DFT results

According to PBE, an ultrathin sheet of molybdenum rhenium selenide MoReSe4 has a density of states N(E) averaged over approximately E_F ± 0.2 eV of 0.481 states/eV per atom.
According to PBE+SOC, Al (space group Fm-3m) has a density of states N(E) averaged over approximately E_F ± 0.2 eV of 0.381 states/eV per atom and an average electron speed at the Fermi level of 14.83 10⁵ m/s.
According to LDA, Ti4Si3Ge (space group Cmmm) (+2.4% [010]/[001] shear strain) has a density of states N(E) averaged over approximately E_F ± 0.2 eV of 0.559 states/eV per atom, a strain energy of -0.237 meV/atom and a σ_shear of -0.166 GPa.
At the r²SCAN+rVV10 level, Pd3Au3Sn2 intermetallic (space group Amm2) shows a density of states N(E) averaged over approximately E_F ± 0.2 eV of 0.418 states/eV per atom.
According to PBE, Sr2TiNbO6 (space group I4/m) (+3% biaxial strain in the (001) plane, other dimensions held) has a density of states N(E) averaged over approximately E_F ± 0.2 eV of 0.241 states/eV per atom, a strain energy of 24.13 meV/atom and an average in-plane normal stress (+ tensile, − compressive) of 9.793 GPa.
At the WC level, NbMoN2 (space group P-3m1) (at 5 GPa) shows a density of states N(E) averaged over approximately E_F ± 0.2 eV of 0.384 states/eV per atom and an average electron speed at the Fermi level of 6.218 10⁵ m/s.
According to PBEsol, eta2-AlCu (space group C2/m) has a density of states N(E) averaged over approximately E_F ± 0.2 eV of 0.208 states/eV per atom and a ΔE (vs. P-1 phase) of 0.53 meV/atom.
At the vdW-DF2 level, CoCu3 (space group R-3m) (-4.5% biaxial strain in the (11-20) plane) shows a density of states N(E) averaged over approximately E_F ± 0.2 eV of 0.661 states/eV per atom, an average electron speed at the Fermi level of 4.231 10⁵ m/s, a spin polarization near E_F of -54.36 %, a maximum atom-resolved spin moment of 1.644 Bohr magnetons, a strain energy of 35.38 meV/atom and an average in-plane normal stress (+ tensile, − compressive) of -9.902 GPa.